{"formula": "Br atom loss from gaseous GeBrI3 to form GeI3", "xc": "r2SCAN-D4//ωB97X-D3(BJ)", "remark": "not checked against measurements", "bond dissociation energy at 0 K [eV]": 2.84}
{"formula": "In-substituted wurtzite AlN (8.33% cation-site substitution)", "case": "(0001) film at -2% biaxial strain, one quasi-random Al44In4N48 cell", "xc": "r2SCAN+rVV10", "mean Born effective charge of Al (perpendicular to c) [e]": 2.54, "mean Born effective charge of Al (along c) [e]": 2.68, "mean Born effective charge of In (perpendicular to c) [e]": 2.59, "mean Born effective charge of In (along c) [e]": 2.77, "mean Born effective charge of N (perpendicular to c) [e]": -2.54, "mean Born effective charge of N (along c) [e]": -2.68}
{"formula": "β-Si3N4(0001) surface with OH and NH densities of 6.0 and 6.0 nm⁻², respectively", "case": "bis(cyclopentadienyl)ruthenium adsorbed, 1.50 nm² cell", "xc": "ωB97M-V//r2SCAN+rVV10", "remark": "not checked against measurements; the slab has a lower form", "molecular adsorption energy (negative if bound) [eV]": -0.76}
{"formula": "w-aluminum nitride", "case": "nearest-neighbor V_Al–V_N pair, charge -2", "xc": "r2SCAN", "remark": "the vacancy's electrons may be shared out unevenly", "Bader charge of Al (one atom 2.3 Å from the defect's centre, the 3rd highest in value of 3 sorts there) [e]": 1.79, "Bader charge of Al (one atom 2.3 Å from the defect's centre, the 2nd highest in value of 3 sorts there) [e]": 1.86, "Bader charge of Al (one atom 2.3 Å from the defect's centre, the highest in value of 3 sorts there) [e]": 1.94, "Bader charge of N (mean over 2 atoms 2.6 Å from the defect's centre) [e]": -2.32, "Bader charge of N (one atom 2.7 Å from the defect's centre) [e]": -2.34, "Bader charge of N (one atom 2.9 Å from the defect's centre) [e]": -2.40}
{"formula": "diamond-cubic germanium", "case": "point defect Al_Ge, charge -1", "xc": "r2SCAN", "on-site force constant of Al (in any direction) [eV/Å²]": 10.9}
{"formula": "reaction RuO(dmpd)* → RuO* + dmpd* on Ru(10-11)", "case": "dmpd: 2,4-dimethylpentadienyl", "xc": "harmonic transition-state theory on optB88-vdW//rev-vdW-DF2", "remark": "the same calculation in rev-vdW-DF2 missed its lab check on barriers", "log10 of the forward rate constant in s⁻¹ (200 °C)": 7.8, "log10 of the forward rate constant in s⁻¹ (300 °C)": 8.8, "log10 of the forward rate constant in s⁻¹ (400 °C)": 9.4, "log10 of the backward rate constant in s⁻¹ (300 °C, per site at unit coverages)": 7.2}
{"formula": "C-type scandium(III) oxide", "case": "point defect H_O, with the pure elements as reservoirs", "xc": "rev-vdW-DF2 with HSE06 band edges", "remark": "not checked against measurements", "formation energy with Fermi level in mid gap [eV]": 4.24, "most stable charge with Fermi level in mid gap [e]": 1}
{"formula": "non-crystalline InGaZnO4 formed by cooling at 3 kelvin per picosecond", "case": "O vacancy (charge +1; the missing O was bonded to 1 In, 1 Ga and 1 Zn; nearest metals Ga at 1.6 Å, Zn at 1.8 Å, In at 2.0 Å, Zn at 3.4 Å and In at 3.4 Å)", "xc": "HSE06", "remark": "not checked against measurements; a learned potential made the glass", "energy relative to the mean of the two neighbouring charge states (positive if this form is never stable) [eV]": 0.81}
{"formula": "C in place of one W atom 3.1 Å below the Si-terminated tetragonal WSi2(112) surface", "case": "C relaxes off the site", "xc": "BEEF-vdW on rescaled rev-vdW-DF2 geometries", "remark": "the same calculation in rev-vdW-DF2 missed its lab check on pure metals; a host atom moved far off its site; metastable, as a structure with a displaced host atom lies lower; reference state: metastable, as a structure with a displaced host atom lies lower", "segregation energy (from the like site 5.1 Å deep, negative if this site is favored) [eV]": -0.98}
{"formula": "cleavage of the Si–O bond in Si(CH3)(OH)2-OSi(OH)3, a molecular model of low-k organosilicate glass, by aqueous H3PO4", "case": "3 further explicit waters, etchant at 1 mol/L, a second alternative to the lowest path found, associative path", "xc": "ωB97M-V/C-PCM//B3LYP-D4", "remark": "this method missed its lab check", "Gibbs energy barrier at 25 °C (largest rise from the reactants or any minimum reached first) [kJ/mol]": 99.8}
{"formula": "binding of HF to [MoO(OH)3(H2O)] in water to give [MoOF(OH)2(H2O)2]", "xc": "ωB97M-V/SMD//B3LYP-D4 with no outer waters", "remark": "not checked against measurements, and ωB97M-V/SMD's mean absolute error on binding constants is 8.1 log units", "log10 of the equilibrium constant at 25 °C": 6.2, "standard Gibbs energy of reaction at 25 °C [kJ/mol]": -35.2}
{"formula": "the gas-phase ligand exchange InCl3 + Zn(C2H5)2 → In(C2H5)Cl2 + Zn(C2H5)Cl", "xc": "r2SCAN-D4//ωB97X-D3(BJ)", "remark": "not checked against measurements", "reaction enthalpy at 298 K [kJ/mol]": -67.3}
{"formula": "a-InGaZnO (In:Ga:Zn = 5:1:3)", "case": "O atom (bonded to 3 In and 1 Zn; 3.86 Å from the defect) at interstitial H (charge -1; as H on metal; nearest metals In at 1.8 Å, Ga at 2.0 Å, Ga at 2.6 Å, Zn at 2.8 Å and In at 3.4 Å)", "xc": "r2SCAN", "remark": "such values missed their lab check; a learned potential made the glass; usually not the lowest form at this charge", "quadrupole coupling C_Q of ¹⁷O [MHz]": 2.77, "field-gradient asymmetry η": 0.49}
{"formula": "gas-phase ligand exchange between Co(CH2CHCH2)(CO)3 and SiH2Cl2 to form CoCl(CO)3 and SiH2ClCH2CHCH2", "xc": "ωB97X-D3(BJ)", "Co-Cl distance (new bond in the first product) [Å]": 2.15, "Co-Cl Mayer bond order (new bond in the first product)": 0.94, "Hirshfeld charge on the Co in the first product [e]": 0.06, "Si-C distance (new bond in the second product) [Å]": 1.87, "Si-C Mayer bond order (new bond in the second product)": 1.05, "Hirshfeld charge on the Si in the second product [e]": 0.34}
{"formula": "the product complex of the gas-phase abstraction NiCl2 + SiH3 → NiCl + SiH3Cl", "case": "doublet", "xc": "ωB97M-V//ωB97X-D3(BJ)", "remark": "not checked against measurements", "enthalpy at 298 K relative to the separated reactants [kJ/mol]": -217.3}
{"formula": "bare Mo(110)", "case": "reaction MoCp2H2 → MoH(C5H5)2* + H* (MoCp2H2 = bis(cyclopentadienyl)dihydridomolybdenum), 1.12 nm² cell", "xc": "r2SCAN+rVV10", "remark": "this method missed its lab check on barriers; a lower path may exist; the adsorbed molecule has a nearly broken bond; the saddle may be that of another motion", "activation barrier (from the adsorbed state) [eV]": 0.33}